Sc2S3 [P-1], I substituting for S (site 2 of 6), 1 in 24 by DFT-r2SCAN => unit-cell edge length a 6.425 angstrom, b-axis length 6.415 angstrom, cell length c 12.34 angstrom, mean dopant-site bond length (CN = 4) 2.972 angstrom, relative change in mean atomic volume 1.397 %
ordered In0.125Al0.875P0.75As0.25 [Cm], neutral antisite As on the Al sublattice (As_Al) (site 4 of 7), supercell size: 32 atoms by DFT-HSE06 => calculated maximum gap around the Fermi energy 0.332 eV, calculated highest occupied to lowest unoccupied eigenvalue gap 0.232 eV
TaRuNiPt [Pmmm] by DFT-r2SCAN => unit-cell edge length a 3.721 angstrom, b-axis length 3.791 angstrom, cell length c 3.997 angstrom, volumetric mass density 15.78 g/cm3, avg. NN distance r_NN 2.656 angstrom, average distance d_avg from Ta to the 12 nearest atoms 2.714 angstrom
ordered PtSe1.5Te0.5 [Pm] by rVV10 => mean atomic volume 23 Å³/atom
ZrSnS4 [Pmc21], 2D slab, 2-layer by HLE17 => electron affinity χ 7.5 eV
MgPb2S3 [P-3m1] by DFT (LDA) => calculated highest occupied to lowest unoccupied eigenvalue gap 0.172 eV, calculated maximum gap around the Fermi energy 0.308 eV
Sr2Pt4Zn3In [P-4m2], Tl substituting for In, 1 in 4 by rMS-RPBEl => electronic density of states near the Fermi level (within about 0.4 eV) 0.351 states/eV per atom
Hf3Sn2Se5Te5 [P1], neutral Se monovacancy (V_Se) (site 5 of 5), 30-site supercell, all Δμ = 0 relative to the elemental phases by r²SCAN+D3(BJ)-ATM (remark: doubtful: it includes the strain energy of another functional's geometry) => defect formation enthalpy ΔH_f 3.6 eV
HfPdSi [P-62m], (10-10) surface, 7.6 Å film by r²SCAN+rVV10+SOC => work function Φ 4.2 eV
stannite Cu2HgSnSe4 by B3PW91 => calculated maximum gap around the Fermi energy 0.497 eV, calculated highest occupied to lowest unoccupied eigenvalue gap 0.497 eV [expt.: band gap = 0.17 eV (stannite, 300 K, direct)]
RbMnI3 [P-1] by PBEsol+DMFT => max. long-lived d moment (PM state) 4.850 μ_B, largest instantaneous d-shell moment m_inst 4.865 μ_B
CrGa2AlO6 [R3] by r²SCAN-L => largest atomic spin magnetic moment 2.779 μ_B
Pd8SbSe2(100) surface [C2/m], slab thickness = 20.9 Å by HISS (remark: doubtful: it includes the strain energy of another functional's geometry) => specific surface energy 0.5 J/m2
Cu5Al4(110) surface [I4/mmm], slab thickness = 5.6 Å by DFT-PBEsol (remark: doubtful) => electronic density of states near the Fermi level (within about 0.2 eV) 0.368 states/eV per atom
ordered InP0.25As0.25Sb0.5(11-20) surface [P3m1], slab thickness = 6.6 Å by DFT-r2SCAN => calculated smallest valence-to-conduction band gap at the same k-point 1.090 eV
Mg3CdZn2Se6 [Cm], P on the Se site (P_Se) (site 2 of 6), 1 of 18 replaced by DFT-PBEsol => net spin magnetic moment per cell 0.999 μ_B, largest atomic spin magnetic moment 0.293 μ_B
WC-type hafnium monosulfide [P-6m2], P on the S site (P_S), 1 of 18 replaced by DFT-HSE06 (remark: doubtful: it includes the strain energy of another functional's geometry) => substitution energy E_sub 0.4 eV
NiV2S4 [C2/m] by SevenNet-l3i5 (machine-learned potential) => mean atomic volume 15 Å³/atom
TlCu3Se2, film with its surfaces parallel to the (100) planes, ~14 Å thick, outermost Se replaced by S by HSE12s => VBM depth below vacuum 4.5 eV
ZnInAsSe [R3m], (11-20) surface, 16.7 Å film by DFT-PBEsol => calculated bandgap energy 0.8 eV
MgAg8In2 [C2/m], (100) surface, 21.5 Å film by OFR2 (remark: doubtful: it includes the strain energy of another functional's geometry) => specific surface energy 0.9 J/m2
beta-indium(II) selenide, C on the In site (C_In), 1 of 16 replaced by HSE06+D3(BJ) (remark: doubtful) => net spin magnetic moment per cell 0.500 μ_B, largest atomic spin magnetic moment 0.064 μ_B
WRu3Al2(101) surface [P4/mmm], slab thickness = 11.4 Å by DFT-r2SCAN => electronic density of states near the Fermi level (within about 0.2 eV) 0.583 states/eV per atom
Sc2SbSe [R-3m] by DFT-PBEsol => lowest zone-centre optic mode frequency (negative when imaginary) 143.6 cm⁻¹